Computed values

With r2SCAN with HSE06 band edges, we obtain for a Mg atom occupying a Sc lattice site in orthorhombic Y₃ScO₆ in Cmc2₁, No. 36 (in the growth limit that most favours this defect) a formation energy with the Fermi level at midgap of -0.39 eV.
With r2SCAN+rVV10, we obtain for the tantalum nitride (10-10) (P-62m)/hexagonal beryllium oxide (10-10) interface (remark: this method failed a lab check: work of separation) a work of separation of 1.22 J m-2.